DFT results

HSE06 gives trigonal tellurium (space group P3121) a calculated band gap with spin-orbit coupling of 0.42 eV. In the lab, Te (trigonal) shows a band gap of 0.33 eV (300 K, direct).

dielectric-dependent hybrid r2SCAN predicts that hexagonal cadmium sulfide (space group P63mc) has a calculated band gap with spin-orbit coupling of 2.74 eV. As measured, CdS (β, zincblende, F-43m) has a band gap of 2.5 eV.